First-principles data

* L12-ordered Au₃Cu, Rh-for-Cu substitution, 1 out of 8: SevenNet-l3i5 (machine-learned potential) energy of substitution 0.71 eV
* ZrTa2C3 in I4/mmm, (001) surface, 13.5 Å film: PET-OMAD-S (machine-learned potential) surface energy 1.82 J m-2
* B₂NP in R3m: PBEsol E_f -0.40 eV atom⁻¹
* Sr₂SiO₄ in Fddd: HISS theoretical minimum direct energy gap 6.817 eV
* BeCuS₂ in P-4m2: HISS D(E) averaged from about 0.4 eV below to about 0.4 eV above E_F 0.350 states/eV per atom
* HfZrSnS₆ in R3, two-dimensional (2D) nanosheet, 1-layer-thick film: rVV10 ionization energy 6.76 eV
* Sn₂Ge₂S₃Se₅, two-dimensional (2D) nanosheet: PBEsol+D3(BJ) (remark: doubtful) ionization energy 6.12 eV
* V₄InAlC₂ in P-6m2: HSE06 D(E) averaged from about 0.4 eV below to about 0.4 eV above E_F 0.443 states/eV per atom
* Sn₃Si₂ in Imma: SOGGA E_f 0.14 eV atom⁻¹
* Sb2OS2 in Cmc21, (100) surface, 5.8 Å film: TASK (remark: doubtful: the cells may differ in a second way, such as a distortion that only some of them made, so their differences needn't come from the stated change) CBM depth below vacuum 3.94 eV
* Y₅Ge₄ in C2/m: r2SCAN E_f -0.91 eV atom⁻¹
* ScZrTaO₆ in P4₂nm: SevenNet-l3i5 (machine-learned potential) isotropic shear modulus μ (Hill approximation) 87.62 GPa, polycrystalline Young's modulus (Hill) 228.9 GPa, C11 243.2 GPa, C12 171.6 GPa, C13 139.2 GPa, C33 413.7 GPa